DFT results

When Ag8CrO6 in P63cm is calculated with PBE+U, the max. atomic spin moment m_s is 1.910 μ_B.
When NaCl-type NdO is calculated with rSCAN, the max. atomic spin moment m_s is 3.015 μ_B.
When hexagonal Gd5Au9Zn3Si4 in P-6 is calculated with PBE+U, the max. atomic spin moment m_s is 6.920 μ_B.
We ran PBE+D3(BJ) on VBrCl in Cm (at 0.5 GPa) (remark: doubtful: differences from other cells or methods may come from unequal k-meshes, smearings or other settings) and found that its max. atomic spin moment m_s is 2.312 μ_B.
We ran PW91 on MnLi in Pm-3m and found that its max. atomic spin moment m_s is 4.094 μ_B.
When monoclinic CuCrOS in Pm (+3.6% shear strain between [010] and [100]) is calculated with DFT-PBEsol, the max. atomic spin moment m_s is 2.707 μ_B, the strain energy is 2.864 meV per atom and the shear stress τ is 2.021 GPa.
When trigonal Pr2O3 in P-3m1 (+0.5% uniaxial strain along [0001]) is calculated with DFT-HSE06, the max. atomic spin moment m_s is 1.892 μ_B.
We ran DFT-PBE on cubic MgLa4Ni in F-43m and found that its max. atomic spin moment m_s is 0.000 μ_B.